{"formula": "Zn5Na2S6", "sg": "P-4m2", "xc": "r²SCAN+rVV10", "cell volume per atom [A^3/atom]": 19.2}